With PBE0-D3(BJ), we obtain for the gas-phase reaction ZrCpI3 → ZrCpI2 + I a Zr-I distance to the leaving ligand in the reactant of 2.725 Å, a total Wiberg-Mayer bond order to the leaving ligand of 1.06, a relaxed force constant of the bond that breaks of 147 N/m, a Bader charge on the leaving ligand in the reactant of -0.55 e and an electronic dissociation energy to unrelaxed fragments of 372 kJ/mol.
Calculations on a Ga atom (bonded to 4 O at 1.80 to 1.94 Å) in amorphous Ga-Zn mixed oxide with a molar Ga-to-Zn ratio of 2:1 (defect-free, quenched sample 2) with LAK on r2SCAN geometries (remark: such values missed their lab check; a learned potential made the glass) yield a quadrupole coupling C_Q of ⁷¹Ga of -27.8 MHz.
With DD-PBE0 on HSE06 geometries, we obtain for a Mg–vacancy defect pair (Mg_Zn–v_Zn) in ZnO (charge 0, spin 1, about C1 symmetry, nucleus: Mg with 4 O at 1.89 to 1.98 Å, part of the defect, 3.33 Å from the atom with the most spin) (remark: the isotropic part lacks core polarization) an isotropic ²⁵Mg hyperfine coupling a of 0.13 MHz and an axial ²⁵Mg hyperfine coupling b (A∥ = a + 2b) of -0.05 MHz.
With PBEsol on HSE06 geometries, we obtain for a vacancy–O defect pair (v_Si–Oᵢ) in β-Si₃N₄ (charge -3, spin 1/2, about Cs symmetry, nucleus: Si with 4 N at 1.73 to 1.75 Å, 2.86 Å from the atom with the most spin) (remark: the isotropic part lacks core polarization) an isotropic ²⁹Si hyperfine coupling a of 0.58 MHz and an axial ²⁹Si hyperfine coupling b (A∥ = a + 2b) of -0.66 MHz.
Calculations on an N vacancy (charge +1; 4.6 Å into the amorphous Si3N4 from the interface; nearest its centre are Si at 1.3 Å, Si at 1.6 Å and N at 2.4 Å) in a stack of SiO₂ over Si₃N₄ with PBEsol on HSE06 geometries (remark: atoms' shifts narrowly missed their lab check; one small model of the interface) yield an initial-state N 1s binding-energy shift caused by the defect (one atom 2.6 Å from the defect's centre, the highest in value of 3 sorts there) of 0.50 eV, an initial-state Si 2p binding-energy shift caused by the defect (one atom 2.7 Å from the defect's centre) of 0.84 eV, an initial-state N 1s binding-energy shift caused by the defect (one atom 2.8 Å from the defect's centre, the lower in value of 2 sorts there) of 0.05 eV, an initial-state N 1s binding-energy shift caused by the defect (one atom 2.8 Å from the defect's centre, the higher in value of 2 sorts there) of 0.21 eV, an initial-state N 1s binding-energy shift caused by the defect (one atom 2.9 Å from the defect's centre) of 0.31 eV and an initial-state N 1s binding-energy shift caused by the defect (one atom 3.0 Å from the defect's centre) of 0.17 eV.
With HSE06 on r2SCAN geometries, we obtain for an O atom (bonded to 2 Ga and 2 Zn; 2.56 Å from the defect) at interstitial H (charge -1; as H on metal; nearest metals Zn at 1.7 Å, Zn at 1.7 Å, Ga at 2.6 Å, Zn at 2.7 Å and Ga at 3.0 Å) in amorphous In-Ga-Zn oxide (In:Ga:Zn = 1:3:6) (remark: such values missed their lab check; a learned potential made the glass; usually not the lowest form at this charge) a quadrupole coupling C_Q of ¹⁷O of -2.63 MHz.
With r2SCAN, we obtain for Ru2Al3 in I4/mmm (remark: not checked against measurements) a product ρλ of resistivity and mean free path (constant mean free path, along a) of 13.8 ×10⁻¹⁶ Ω m², a product ρλ of resistivity and mean free path (constant mean free path, along c) of 31.7 ×10⁻¹⁶ Ω m² and a product ρλ of resistivity and mean free path (constant mean free path, averaged over directions) of 17.0 ×10⁻¹⁶ Ω m².
With r2SCAN+rVV10, we obtain for an m-HfO₂ (1̄11) slab in vacuum (P21/c, 5 cation layers) (with 3 HCl taken up on each face per 44 Å² cell) (remark: not checked against measurements) a change from the bulk in the spacing between cation layers 1 and 2 (counted from the surface, mean of both faces) of 0.2 % and a change from the bulk in the spacing between cation layers 2 and 3 (counted from the surface, mean of both faces) of 0.3 %.
Calculations on an O atom (bonded to 2 Ga and 2 Zn at 1.83 to 2.42 Å) in a-InGaZnO (In:Ga:Zn = 4:2:3) (defect-free, quenched sample 2) with LAK on r2SCAN geometries (remark: such values missed their lab check; a learned potential made the glass) yield a quadrupole coupling C_Q of ¹⁷O of 2.01 MHz.
With ωB97M-V//ωB97X-D3(BJ), we obtain for gaseous Mg(OMe) (name: methoxomagnesium) a change in the cation's energy on relaxing from the neutral's geometry of -0.09 eV and a change in the anion's energy on relaxing from the neutral's geometry of -0.07 eV.
Calculations on the electron-impact fragmentation of ZnHI gas into the cation ZnI⁺ and the atomic anion H⁻ with ωB97M-V//ωB97X-D3(BJ) (remark: not checked against measurements) yield a thermochemical threshold energy at 0 K of 10.80 eV.
With a collision-limit estimate on PBE0-D3(BJ), we obtain for the gas-phase reaction Zr(OMe)3(OiPr) → Zr(OMe)2(OiPr) + OMe (remark: not checked against measurements) a log10 of an upper bound on the high-pressure rate constant in s⁻¹ (200 °C) of -29.8, a log10 of an upper bound on the high-pressure rate constant in s⁻¹ (300 °C) of -21.1 and a log10 of an upper bound on the high-pressure rate constant in s⁻¹ (400 °C) of -15.0.
Calculations on the band of the O-H stretch of hydrogen-bonded OH bonded to Si (one mode per cell) at the reacting site after the step Mo(CO)6 → Mo(CO)5* + CO on α-cristobalite SiO2(101) with 4.9 single silanols per nm² (1.6 nm² cell) with rev-vdW-DF2 (remark: the product may have lower forms) yield a mean length of the stretching bonds of 0.978 Å.
Calculations on the aqueous cleavage of the Si-N bond of Si(OH)3-N(SiH3)2 (a cluster model of silicon nitride) by NH2OH (by its O) (3 further explicit waters, etchant at 1 mol/L, associative path) with ωB97M-V/SMD//B3LYP-D4 (remark: this method missed its lab check) yield a Gibbs energy of the reactant complex relative to the separated reactants (25 °C) of 13.4 kJ/mol, a Gibbs energy of the first transition state relative to the separated reactants (Si-O forms, 25 °C) of 46.8 kJ/mol, a Gibbs energy of the first intermediate relative to the separated reactants (adduct, 25 °C) of 42.7 kJ/mol, a Gibbs energy of the second transition state relative to the separated reactants (H transfer, 25 °C) of 83.1 kJ/mol, a Gibbs energy of the second intermediate relative to the separated reactants (adduct, 25 °C) of 55.2 kJ/mol and a Gibbs energy of the product complex relative to the separated reactants (25 °C) of -0.4 kJ/mol.
Calculations on a single Ir adatom on Mo(211) with transition-state theory on r2SCAN+rVV10 (remark: this method missed its lab check on barriers; the program warned about an electronic state; the slab's magnetism may be an artefact; the prefactor is assumed, and may be tenfold off) yield a rate per path of exchange with a surface atom (25 °C) of 4.8e-12 s⁻¹, a rate per path of exchange with a surface atom (100 °C) of 2.6e-07 s⁻¹, a rate per path of exchange with a surface atom (250 °C) of 0.065 s⁻¹ and a rate per path of exchange with a surface atom (400 °C) of 64 s⁻¹.
With HSE06 on r2SCAN geometries, we obtain for an extra Zn atom in organosilicate glass (SiCOH), CH₂ bridge fraction 25% (mean over cells' lowest sites) (remark: not checked against measurements; the glass is a bond-switching model) a transition level above valence band (+2/+1) of 1.99 eV and a transition level above valence band (+1/0) of 2.01 eV.